Ag at the Σ5 (210)[001] symmetric tilt grain boundary in bcc W, 1.11 solute atoms per nm²; DFT (PBEsol) (remark: the same calculation in r2SCAN missed its lab check); E_seg at the most stable site (reference: most stable site in bulk W, negative = bound): -1.32 eV